Simulation summary

At the MACE-MPA-0 (machine-learned potential) level, a neutral In vacancy in CdIn2Se4 in P-42m (28-atom cell, from the pure elements) shows a defect formation enthalpy ΔH$_{f}$ of 2.70 eV.

According to r2SCAN meta-GGA, Ga$_{\mathrm{In}}$ (q = 0) (site 2 of 2) in In$_{2}$GaAlP$_{4}$ in R3m (32-site supercell, all Δμ = 0 relative to the elemental phases) has a defect formation enthalpy ΔH$_{f}$ of -0.32 eV.

According to r2SCAN meta-GGA, V$_{\mathrm{Cd}}$ (q = 0) in CdTe (cadmium telluride) (32-atom supercell, Te-rich conditions) (remark: doubtful) has a defect formation enthalpy ΔH$_{f}$ of 1.65 eV.

At the r2SCAN meta-GGA level, Si$_{\mathrm{Ni}}$ (q = 0) (site 3 of 3) in PdNi$_{3}$Si$_{4}$ in Pm (32-site supercell, all Δμ = 0 relative to the elemental phases) shows a defect formation enthalpy ΔH$_{f}$ of 2.80 eV.

According to r2SCAN+D3(BJ)+SOC, a neutral Hf vacancy in HfZrC2 in R-3m (28-atom cell, from the pure elements) has a defect formation enthalpy ΔH$_{f}$ of 10.08 eV.

At the GGA-PBEsol level, V$_{\mathrm{In}}$ (q = 0) in a sheet of InSbSe$_{3}$ (35-site supercell, all Δμ = 0 relative to the elemental phases) shows a defect formation enthalpy ΔH$_{f}$ of 3.62 eV.

According to rev-vdW-DF2, V$_{\mathrm{Ta}}$ (q = 0) in TaWSe$_{4}$ in P$\bar{6}$m2 (24-site supercell, all Δμ = 0 relative to the elemental phases) has a defect formation enthalpy ΔH$_{f}$ of 3.72 eV.

According to GGA-PBE, Sn$_{\mathrm{i}}$ (q = 0) in ZnSnN$_{2}$ (zinc tin nitride) in P$\bar{6}$m2 (32-site supercell, all Δμ = 0 relative to the elemental phases) has a defect formation enthalpy ΔH$_{f}$ of 4.16 eV.

According to PET-OMat-S+D3(BJ) (machine-learned potential), Al$_{\mathrm{Ga}}$ (q = 0) (site 2 of 2) in Ga$_{2}$AlAs$_{3}$ in P3m1 (24-site supercell, all Δμ = 0 relative to the elemental phases) has a defect formation enthalpy ΔH$_{f}$ of -0.24 eV.

At the r2SCAN meta-GGA level, H$_{\mathrm{i}}$ (q = 0) in HfZrCN in R3m (28-site supercell, all Δμ = 0 relative to the elemental phases) (remark: doubtful: it includes the strain energy of another functional's geometry) shows a defect formation enthalpy ΔH$_{f}$ of 1.53 eV.

According to GGA-PBE, a neutral Cs vacancy in CsI in Fm-3m (32-atom cell, Cs-rich) (remark: doubtful: it includes the strain energy of another functional's geometry) has a defect formation enthalpy ΔH$_{f}$ of 4.32 eV.

According to PW91, a neutral Te vacancy (6-fold site) in Nb3Te4 in P63/m (28-atom cell, Nb-rich) (remark: doubtful: it includes the strain energy of another functional's geometry) has a defect formation enthalpy ΔH$_{f}$ of 2.04 eV.

According to GGA-PBEsol, a neutral Ni vacancy in LaNi2P2 in I4/mmm (25-atom cell, from the pure elements) (remark: doubtful: it includes the strain energy of another functional's geometry) has a defect formation enthalpy ΔH$_{f}$ of 1.09 eV.

According to PET-OMat-S (machine-learned potential), a neutral As interstitial in cubic BAs in F-43m (32-atom cell, As-rich) has a defect formation enthalpy ΔH$_{f}$ of 7.82 eV.

According to GGA-PBE, V$_{\mathrm{N}}$ (q = 0) (next to 2 B) in Al$_{2}$B$_{3}$N$_{4}$P in Cm (30-site supercell, all Δμ = 0 relative to the elemental phases) (remark: doubtful: it includes the strain energy of another functional's geometry) has a defect formation enthalpy ΔH$_{f}$ of 4.18 eV.

According to PET-MAD-S 1.6 (machine-learned potential), C$_{\mathrm{i}}$ (q = 0) in Ga$_{4}$C$_{3}$ in R$\bar{3}$m (28-atom supercell, C-rich conditions) has a defect formation enthalpy ΔH$_{f}$ of 3.60 eV.